First-principles data

With r2SCAN+U, we obtain for the (01-15) surface of delafossite AgFeO2 (space group R-3m) (ending in half a plane of Ag over O, from the bulk band edges) an E_vac − E_VBM of 5.01 eV.
Calculations on the (001) tetragonal AgPb4O4Cl surface (space group #85) (terminated by half a layer of Cl over 4 Pb, from the bulk band edges) with HSE06 yield an E_vac − E_VBM of 5.99 eV.